{"formula": "L12 LuGa3", "xc": "rev-vdW-DF2", "bulk elastic modulus [GPa]": 71}
{"formula": "orthorhombic Ta2AsP", "sg": "Imm2, no. 44", "case": "(001) biaxial strain, ε = -3%", "xc": "vdW-DF-C09", "DOS near E_F (about ±0.2 eV) [states/eV per atom]": 0.131, "elastic strain energy [meV per atom]": 34.83, "mean in-plane stress σ_∥ (positive = tensile) [GPa]": -11.48}